Calculated properties

## gas-phase dissociative electron attachment e⁻ + SiH3(nPr) → SiH2(nPr)⁻ + H
r²SCAN-D4//ωB97X-D3(BJ) results
remark: not checked against measurements
Eth (thermochemical, 0 K): 2.64 eV

## the gas-phase ion-pair formation e⁻ + GaH2(SMe) → GaH2⁺ + SMe⁻ + e⁻
PBE0-D3(BJ)//ωB97X-D3(BJ) results
remark: not checked against measurements
Eth (thermochemical, 0 K): 8.83 eV

## gas-phase dissociative ionization e⁻ + InHMe → InH⁺ + CH3 + 2 e⁻
ωB97M-V//ωB97X-D3(BJ) results
remark: not checked against measurements
Eth (thermochemical, 0 K): 9.17 eV

## gas-phase dissociative ionization e⁻ + HfCl3(StBu) → HfCl3 + StBu⁺ (rearranged) + 2 e⁻
r²SCAN-D4//ωB97X-D3(BJ) results
remark: not checked against measurements
Eth (thermochemical, 0 K): 10.14 eV

## gas-phase dissociative ionization e⁻ + Ge(OEt) → Ge + OEt⁺ (rearranged) + 2 e⁻
PBE0-D3(BJ)//ωB97X-D3(BJ) results
remark: not checked against measurements; an atom's spin-orbit lowering may be too small
Eth (thermochemical, 0 K): 9.94 eV

## the gas-phase dissociative electron attachment e⁻ + TaF4(NHtBu) → TaF3(NHtBu)⁻ + F
PBE0-D3(BJ)//ωB97X-D3(BJ) results
remark: not checked against measurements
Eth (thermochemical, 0 K): 4.86 eV

## gas-phase dissociative electron attachment e⁻ + CoMe(CO)2 → Co(CO)2⁻ + CH3
PBE0-D3(BJ)//ωB97X-D3(BJ) results
remark: not checked against measurements; a ground state's spin is unsure
Eth (thermochemical, 0 K): 1.05 eV

## gas-phase dissociative ionization e⁻ + PH2(OiPr) → PH(OiPr)⁺ + H + 2 e⁻
CCSD(T)//ωB97X-D3(BJ) results
remark: not checked against measurements
Eth (thermochemical, 0 K): 10.80 eV

## gas-phase dissociative electron attachment e⁻ + SnH2(tBu) → SnH(tBu) + H⁻
r²SCAN-D4//ωB97X-D3(BJ) results
remark: not checked against measurements
Eth (thermochemical, 0 K): 1.50 eV

## gas-phase dissociative ionization e⁻ + WPhF5 → WF5⁺ + Ph + 2 e⁻
B2GP-PLYP-D3(BJ)//ωB97X-D3(BJ) results
remark: not checked against measurements
Eth (thermochemical, 0 K): 11.67 eV

## F-loss channel forming CoF⁻ in DEA to gaseous CoF2
B2GP-PLYP-D3(BJ)//ωB97X-D3(BJ) results
remark: not checked against measurements
Eth (thermochemical, 0 K): 3.94 eV

## gas-phase ion-pair formation e⁻ + Hf(NMe2)3(OH) → Hf(NMe2)2(OH)⁺ + NMe2⁻ + e⁻
ωB97M-V//ωB97X-D3(BJ) results
remark: not checked against measurements
Eth (thermochemical, 0 K): 9.20 eV

## process e⁻ + GaH2(NH3) → GaH(NH3)⁻ + H (DEA, gas phase, product anion as loosely associated fragments)
r²SCAN-D4//ωB97X-D3(BJ) results
remark: not checked against measurements
Eth (thermochemical, 0 K): 2.06 eV

## electron-induced ion-pair dissociation of gaseous ScCl3(CO) into CO⁺ and ScCl3⁻
PBE0-D3(BJ)//ωB97X-D3(BJ) results
remark: not checked against measurements
Eth (thermochemical, 0 K): 12.81 eV

## Ge(OH)2⁺ + Cl + 2e⁻ channel in electron ionization of gaseous GeCl(OH)2
r²SCAN-D4//ωB97X-D3(BJ) results
remark: not checked against measurements
Eth (thermochemical, 0 K): 11.59 eV

## the gas-phase dissociative ionization e⁻ + GaMeCl2 → GaMeCl + Cl⁺ + 2 e⁻
PBE0-D3(BJ)//ωB97X-D3(BJ) results
remark: not checked against measurements
Eth (thermochemical, 0 K): 17.30 eV